DFT results

We ran ωB97M-V/SMD//B3LYP-D4 on F⁻-mediated splitting of Ge(OH)2F-OGe(OH)3 (GeO2 model cluster) at its Ge–O bond under aqueous conditions (3 further explicit waters, etchant at 1 mol/L, associative path) (remark: this method missed its lab check; the change with temperature is unreliable) and found that its Gibbs energy barrier at 80 °C (largest rise from the reactants or any minimum reached first) is 51.7 kJ/mol and its log10 of the Eyring rate per bond in s⁻¹ (80 °C, 1 mol/L of etchant) is 5.2.